First-principles data

Y2HfNiCu2Al3 (Amm2) by PBEsol → B0 106 GPa
SrRuTeO6 (P312), -2.4% strain applied along the [0001] axis by r2SCAN → lowest q = 0 optical phonon frequency ν_opt (minus sign if imaginary) 132.6 cm⁻¹
Rb2AgCl7 (I4/mmm) by PBEsol (remark: doubtful) → directional harmonic mean hole mass ⟨1/mh*⟩⁻¹ 0.657 mₑ
BaCaAgAu2 (I-4m2) by PBEsol → N(E) within ~0.2 eV of EF 0.466 states/eV per atom, ħω_p (directional average) 4.099 eV, ħω_p,ab 3.569 eV, intraband plasma energy for polarisation parallel to the c axis 4.992 eV, direction-averaged resistivity scaling figure of merit (ρ0λ) 19.85 10⁻¹⁶ Ω m², basal-plane resistivity scaling figure of merit (ρ0λ) 25.36 10⁻¹⁶ Ω m²
Rh2PtInB (P4/mmm) by PBEsol → G_VRH 77.55 GPa, Young's modulus (Voigt–Reuss–Hill average) 208.0 GPa, elastic stiffness coefficient c11 366.2 GPa, elastic stiffness coefficient c12 143.6 GPa, elastic stiffness coefficient c13 132.4 GPa, elastic stiffness coefficient c33 412.4 GPa
NiAg5 (Cmmm) by LDA → theoretical band gap 0.00 eV
TiZr3SSe7 (P3m1) by LDA → cell volume per atom 22.4 A^3/atom
PbSnSSe (R3m) by PBEsol → cell volume per atom 25.9 A^3/atom
Cu3AlNi2O6 (C2/m) by PBEsol+SOC → net magnetization 0.17 μB per atom
MgZnI3Br (P1) by HSE06+D3(BJ) → theoretical band gap 4.44 eV
MgRuIrGa (F-43m) by TM → cell volume per atom 13.9 A^3/atom
B3Al3P2Sb4 (P3m1) by HSE06 → cell volume per atom 19.6 A^3/atom
RbAgH3 (I4/mmm) by PBEsol → elastic stiffness coefficient c13 15.27 GPa, elastic stiffness coefficient c33 30.40 GPa, elastic stiffness coefficient c44 18.44 GPa, Poisson's ratio from the Hill-averaged bulk and shear moduli 0.256, polycrystalline P-wave velocity 2.668 km s⁻¹, transverse acoustic velocity vT in polycrystalline form 1.527 km s⁻¹
TaAlB (Cmcm) by CHGNet 0.3.0 (machine-learned potential) → cell volume per atom 12.7 A^3/atom
Ti4Bi2Sb5As (Amm2), +2.4% biaxial strain in the (010) plane by r2SCAN → lowest q = 0 optical phonon frequency ν_opt (minus sign if imaginary) 59.45 cm⁻¹
MgZrIrAl (F-43m) by HSE06 → lowest q = 0 optical phonon frequency ν_opt (minus sign if imaginary) 153.1 cm⁻¹
ScZnPO (P4/nmm) by LDA → theoretical band gap 0.73 eV
In3AlPAs3 (Pmm2) by PET-MAD-S 1.6 (machine-learned potential) → lowest q = 0 optical phonon frequency ν_opt (minus sign if imaginary) 52.06 cm⁻¹
YAgSn2S4 (P2/m) by LDA (remark: doubtful: it includes the strain energy of another functional's geometry) → heat of formation -0.89 eV per atom
Pd2CoAu (P4/mmm) by MN15-L → N(E) within ~0.2 eV of EF 0.749 states/eV per atom, mean carrier speed at the Fermi energy 3.945 10⁵ m/s, spin polarisation near the Fermi level -68.61 %, largest on-site spin moment 2.410 μ_B
CaLa2Ga3 (P4/mmm), +2.4% strain along [001], no Poisson relaxation by r2SCAN → N(E) within ~0.2 eV of EF 0.708 states/eV per atom, ΔE vs. the undeformed cell 3.492 meV/atom, axial stress under uniaxial loading (tensile positive) 1.628 GPa
ZrAu2 (I4/mmm), at the lattice parameters of NbAu2 by r2SCAN+SOC → N(E) within ~0.2 eV of EF 0.726 states/eV per atom
Hg3SSe2 (P3m1), at 4 GPa by r2SCAN+D4 → cell volume per atom 26.3 A^3/atom
W3MoCo2 (Fmm2) by PBEsol (remark: without LO-TO splitting) → top zone-centre optical mode 354 cm⁻¹
TiVSi (P4/nmm), +1% strain applied along the [100] axis by PBEsol (remark: without LO-TO splitting) → top zone-centre optical mode 414 cm⁻¹
AuInS2 (R-3m), -1% strain applied along the [0001] axis by r2SCAN → ΔE vs. the undeformed cell 1.463 meV/atom, axial stress under uniaxial loading (tensile positive) -1.986 GPa
Li4PoTe (P4/mmm) by vdW-DF-cx → energy of mixing ΔE_mix (reference states: Li2Po and Li2Te, both in space group Fm-3m) 1.859 meV/atom
NbZrW (Imma) by PBEsol → theoretical band gap 0.00 eV
Nb2Ni2GeSi (P4mm) by r2SCAN → a-axis length 3.584 Å, c-axis length 6.476 Å, crystallographic density Dx 8.062 g cm⁻³, mean distance to the closest neighbouring atom 2.424 Å
Y3GaSe2 (Immm), (001) plane strained biaxially by +2%, remaining dimensions unchanged by revTPSS → theoretical band gap 0.00 eV
shirokshinite (KNaMg2Si4O10F2), -4.5% strain along [100], no Poisson relaxation by HSEsol → theoretical band gap 7.31 eV
Rb2ZnSnTe4 (I-42m) by PBE0 → cell volume per atom 36.3 A^3/atom